Calculated properties

Calculations on the VMnC (100) surface [I-4m2, #119] (t_film = 5.9 Å) with PBEsol (remark: doubtful) yield a surface energy of 2.3 J/m^2.
With PET-OMAD-S (machine-learned potential), we obtain for the YTaC2 (10-10) surface [R-3m, #166] (t_film = 4.7 Å) a surface energy of 3.3 J/m^2.
With SevenNet-l3i5 (machine-learned potential), we obtain for the WSiC2 (11-20) surface [P63mc, #186] (t_film = 4.7 Å) a surface energy of 2.7 J/m^2.
With PBEsol, we obtain for the Ti2SiGe (100) surface [C2/m, #12] (t_film = 4.3 Å) a surface energy of 1.1 J/m^2.
Calculations on the CdZn4Se5 (100) surface [I-4m2, #119] (t_film = 6.2 Å) with SevenNet-l3i5 (machine-learned potential) yield a surface energy of 0.4 J/m^2.
With PBEsol, we obtain for the (0001) surface of TaGe2 [P6222] (9.0 Å film) a surface energy of 2.0 J/m^2.
Calculations on the TaNbC2 (11-20) surface [P-6m2, #187] (t_film = 7.4 Å) with SevenNet-0 (machine-learned potential) yield a surface energy of 2.0 J/m^2.
Calculations on the CaMnSi (100) surface [P4/nmm, #129] (t_film = 7.8 Å) with MACE-MPA-0 (machine-learned potential) yield a surface energy of 1.0 J/m^2.
With rVV10, we obtain for the AuCu3-type YIn3 (111) surface [Pm-3m, #221] (t_film = 10.5 Å) (remark: doubtful: it includes the strain energy of another functional's geometry) a surface energy of 0.8 J/m^2.
With PW91, we obtain for the NaHFCl (11-20) surface [R3m, #160] (t_film = 6.1 Å) (remark: doubtful: it includes the strain energy of another functional's geometry) a surface energy of 0.2 J/m^2.
Calculations on the (11-20) surface of NiAuCu2In2 [P3m1] (8.8 Å film) with r2SCAN (remark: doubtful: it includes the strain energy of another functional's geometry) yield a surface energy of 0.8 J/m^2.
Calculations on the ZrPtSi2 (010) surface [Pmc21, #26] (t_film = 6.9 Å) with PBEsol yield a surface energy of 2.5 J/m^2.
Calculations on the Ti2CrN3 (10-10) surface [P-3m1, #164] (t_film = 10.3 Å) with PBEsol yield a surface energy of 2.8 J/m^2.
With PET-OMat-S (machine-learned potential), we obtain for the L10 NiFe (110) surface (t_film = 7.0 Å) a surface energy of 2.5 J/m^2.
Calculations on the Cd3S2Se (11-20) surface [P3m1, #156] (t_film = 6.4 Å) with PBE yield a surface energy of 0.3 J/m^2.
Calculations on the TaNbP2 (010) surface [Imm2, #44] (t_film = 5.0 Å) with r2SCAN yield a surface energy of 2.9 J/m^2.